First-principles data

Calculations on trigonal Li3Co2H9 [P-3m1] with r²SCAN yield a volume of 6.9 Å³/atom.

Calculations on orthorhombic LiTaWO6 [Ima2] with r²SCAN yield a formation energy of -2.59 eV/atom.

With r²SCAN+U, we obtain for Y3Fe2Mo2O13 [P1] a density of 5.06 g/cm³ and an energy above competing phases of 199 meV/atom.

With r²SCAN+rVV10, we obtain for trigonal CsNa2Au3Bi2 [P-3m1] a net magnetic moment of 0.00 μB/atom.